When Mg₃Ru₂In₅ (space group P2₁, #4) is calculated with r2SCAN, the crystallographic density D_x is 5.91 g/cm3, the decomposition energy (negative if stable) is 92 meV per atom, the atomisation energy per atom is 3.07 eV atom⁻¹ and the total DOS at the Fermi energy is 0.43 per eV per atom. We ran r2SCAN on Nb₆Mn₆ZnGaSi₄ (space group Pmm2, #25) and found that its average volume per atom is 15.0 Å3/atom. When Ni₄SiB (space group P4/nbm, #125) is calculated with r2SCAN, the crystallographic density D_x is 7.76 g/cm3, the atomisation energy per atom is 5.23 eV atom⁻¹ and the total DOS at the Fermi energy is 0.49 per eV per atom. We ran DFT (HSE06) on FeRuO₄ (space group I4₁md, #109) (start: HSE06) and found that its bandgap of the HSE06 calculation used as input to G0W0 is 1.52 eV. We ran r2SCAN on Mg₃Ga₂O₄ (space group P-3m1, #164) and found that its crystallographic density D_x is 4.59 g/cm3, its decomposition energy (negative if stable) is 64 meV per atom, its atomisation energy per atom is 4.78 eV atom⁻¹ and its total DOS at the Fermi energy is 0.06 per eV per atom. When ScTiRuO₆ (space group P312, #149) is calculated with r2SCAN+U, the bulk modulus is 186 GPa. When the Sr₂Ca₂NiMnNb₂O₁₂(001) surface (space group Cc, #9) is calculated with r2SCAN (remark: may be polar), the surface energy per unit area is 1.28 J m-2. When CuNiHfO₄ (space group P4₁22, #91) is calculated with r2SCAN+U, the formation energy per atom is -2.10 eV atom⁻¹. When BaVC (space group Cm, #8) is calculated with r2SCAN (remark: the magnetic order is undecided), the maximum local magnetic moment is 0.30 μB, the saturation magnetization is 0.01 T and the abs(P(E_F)) is 7 %. When MnCuAl (space group Imma, #74) is calculated with r2SCAN, the shear modulus is 89 GPa and the Young's modulus is 211 GPa. When Li₂Fe₃N₃ (space group Cm, #8) is calculated with r2SCAN, the maximum local magnetic moment is 3.14 μB and the magnetic energy difference ΔE = E_other − E_FM (lowest-energy other order) is -331.1 meV per magnetic atom. We ran r2SCAN on Ge₃MoN₄ (space group C2, #5) and found that its average volume per atom is 13.5 Å3/atom. We ran HSE06 on Fr₂Te (space group P6₃/mmc, #194) and found that its calculated band-gap energy is 2.00 eV. When NiIn₃O₆ (space group R-3, #148) is calculated with r2SCAN+U, the formation energy per atom is -1.64 eV atom⁻¹. When ferroferric oxide (space group P2₁/m, #11) is calculated with r2SCAN+U, the crystallographic density D_x is 5.02 g/cm3 and the decomposition energy (negative if stable) is 35 meV per atom. When Fe3O4 (magnetite, Fd-3m) is measured, the density is 5.2 g/cm³ (synthetic). We ran r2SCAN on the (110) surface of TaMnCo2 (space group Fm-3m) and found that its surface energy per unit area is 2.81 J m-2. When ScAlSe₃ (space group Cmc2₁, #36) (no spin) is calculated with r2SCAN+rVV10, the calculated minimum direct band gap is 1.85 eV. When the (114) surface of MnCo3 (space group Immm) is calculated with r2SCAN, the workfunction is 4.73 eV. We ran r2SCAN+U on Lu₂CuO₄ (space group I4/mmm, #139) (remark: not an altermagnet) and found that its degree of spin polarisation of a current flowing in the best direction is 0.00 %, its maximum altermagnetic spin splitting is 0.00 eV and its mean altermagnetic band splitting is 0.000 eV. When TaVC2 (space group R-3m) (no spin) is calculated with r2SCAN, the bulk modulus is 320 GPa. When Fe₆Co₂Al (space group P-3m1, #164) (j: 1.0, double counting: fixed, bands: r2scan, kelvin: 600) is calculated with r2SCAN+DMFT at 600 K with J = 1 eV and a fixed double counting, the minimum of the magnetic-ion character at the VBM and at the CBM (DMFT, 0 if gapless or if the gap is set by a wide band) is 0.00 %. When the Ni₂FeCrO₅(100) surface (space group C2/m, #12) is calculated with r2SCAN+U, the surface energy per unit area is 1.07 J m-2. We ran r2SCAN on Pd₃V₂Se₈ (space group Pbam, #55) and found that its calculated band-gap energy is 0.52 eV. When MnScThO₅ (space group Pc, #7) is calculated with r2SCAN+U (remark: the magnetic order is undecided), the maximum local magnetic moment is 3.37 μB, the saturation magnetization is 0.47 T and the magnetic energy difference ΔE = E_other − E_FM (lowest-energy other order) is 0.0 meV per magnetic atom.